First-principles data

Task: estimate the r2SCAN result for an In atom (bonded to 5 O; 3.28 Å from the defect) at an O vacancy (charge +2; the missing O was bonded to 1 Ga and 2 Zn; nearest metals Ga at 2.0 Å, Zn at 2.1 Å, Zn at 2.7 Å, Ga at 3.1 Å and Ga at 3.1 Å) in a-InGaZnO4 (cooling rate 3 K/ps) (remark: such values missed their lab check, which had only other elements; a learned potential made the glass; the structure isn't a minimum in HSE06; includes a lasting rearrangement of the glass).
Answer: ¹¹⁵In quadrupole coupling C_Q (eQV_zz/h) 413 MHz and η (EFG) 0.62